{"formula": "(Y, Ta) co-doped monoclinic Hf0.5Zr0.5O2 (P21/c) with 6.25% Y and 6.25% Ta on the cation sites", "case": "in-plane lattice fixed to the polar phase's (001) plane at +2% biaxial strain, most stable orientation of this phase, one Hf14Zr14Y2Ta2O64 special quasirandom structure", "xc": "r2SCAN meta-GGA", "remark": "not checked against measurements", "energy relative to the polar Pca21 film [meV per formula unit]": -80.2}
{"formula": "Er-doped polar orthorhombic Hf0.5Zr0.5O2 (Pca2₁) with Er on 6.25% of cation sites and charge-compensating vacancies on 1.56% of O sites", "case": "in-plane lattice fixed to the polar phase's (001) plane at -2% biaxial strain, most stable orientation of this phase, one Hf15Zr15Er2O63 special quasirandom structure", "xc": "r2SCAN+rVV10", "remark": "not checked against measurements", "energy relative to the polar Pca21 film [meV per formula unit]": -24.7}
{"formula": "Y,Nb-codoped polar orthorhombic HfO2 (Pca2₁) with 6.25% Y and 6.25% Nb on the cation sites", "case": "in-plane lattice fixed to the polar phase's (001) plane at 0% biaxial strain, most stable orientation of this phase, one Hf28Y2Nb2O64 special quasirandom structure", "xc": "GGA-PBEsol", "remark": "not checked against measurements", "energy relative to the polar Pca21 film [meV per formula unit]": 0.0}
{"formula": "polar orthorhombic (Pca21) ZrO2 with uncompensated vacancies on 3.12% of the O sites", "case": "clamped to the polar phase's (111) plane at -2% biaxial strain, in its own lowest orientation, Zr32O62 cell", "xc": "r2SCAN meta-GGA", "remark": "not checked against measurements", "energy relative to the polar Pca21 film [meV per formula unit]": 0.0}
{"formula": "Pca2₁ ZrO2", "case": "film constrained in plane to the (011) net of the polar phase, biaxially strained by -3%, in its own energetically favored orientation", "xc": "r2SCAN meta-GGA", "remark": "not checked against measurements", "energy relative to the polar Pca21 film [meV per formula unit]": 0.0}
{"formula": "antipolar orthorhombic (Pbca) ZrO2 with Sn on 6.25% of the cation sites", "case": "clamped to the polar phase's (001) plane at 0% biaxial strain, in its own lowest orientation, one quasi-random Zr30Sn2O64 cell", "xc": "r2SCAN+rVV10", "remark": "not checked against measurements", "energy relative to the polar Pca21 film [meV per formula unit]": -11.3}
{"formula": "P42/nmc tetragonal ZrO2, La on 12.5% of cation sites, compensating O vacancies on 3.12% of O sites", "case": "in-plane lattice fixed to the polar phase's (001) plane at 0% biaxial strain, most stable orientation of this phase, one Zr28La4O62 special quasirandom structure", "xc": "HSE06 on r2SCAN+rVV10 geometries", "remark": "the same calculation in r2SCAN+rVV10 missed its lab check; the polar phase is strongly distorted", "energy relative to the polar Pca21 film [meV per formula unit]": -21.1}
{"formula": "P42/nmc tetragonal ZrO2, Ga on 6.25% of cation sites, compensating O vacancies on 1.56% of O sites", "case": "in-plane lattice fixed to the polar phase's (111) plane at +2% biaxial strain, most stable orientation of this phase, one Zr30Ga2O63 special quasirandom structure", "xc": "r2SCAN meta-GGA", "remark": "the same calculation in r2SCAN+rVV10 missed its lab check; the tetragonal cell is distorted, and is tetragonal only on average", "energy relative to the polar Pca21 film [meV per formula unit]": -1.2}
{"formula": "Gd-doped polar orthorhombic HfO2 (Pca2₁) with Gd on 6.25% of cation sites and charge-compensating vacancies on 1.56% of O sites", "case": "in-plane lattice fixed to the polar phase's (111) plane at +1% biaxial strain, most stable orientation of this phase, one Hf30Gd2O63 special quasirandom structure", "xc": "HSE06 on r2SCAN+rVV10 geometries", "remark": "not checked against measurements", "energy relative to the polar Pca21 film [meV per formula unit]": 0.0}
{"formula": "antipolar orthorhombic (Pbca) HfO2 with Y on 12.5% of the cation sites and compensating vacancies on 3.12% of the O sites", "case": "clamped to the polar phase's (111) plane at -2% biaxial strain, in its own lowest orientation, one quasi-random Hf28Y4O62 cell", "xc": "r2SCAN+rVV10", "remark": "not checked against measurements", "energy relative to the polar Pca21 film [meV per formula unit]": 2.7}
{"formula": "barium-doped Hf0.5Zr0.5O2, monoclinic P21/c polymorph, 3.12% cation-site substitution, 1.56% of O sites vacant as compensation", "case": "in-plane lattice fixed to the polar phase's (111) plane at +3% biaxial strain, most stable orientation of this phase, one Zr16Hf15BaO63 special quasirandom structure", "xc": "GGA-PBEsol", "remark": "not checked against measurements", "energy relative to the polar Pca21 film [meV per formula unit]": -48.3}
{"formula": "P42/nmc tetragonal HfO2, Ba on 6.25% of cation sites, compensating O vacancies on 3.12% of O sites", "case": "in-plane lattice fixed to the polar phase's (001) plane at 0% biaxial strain, most stable orientation of this phase, one Hf30Ba2O62 special quasirandom structure", "xc": "GGA-PBEsol", "remark": "the same calculation in r2SCAN+rVV10 missed its lab check; the tetragonal cell is distorted, and is tetragonal only on average", "energy relative to the polar Pca21 film [meV per formula unit]": 15.2}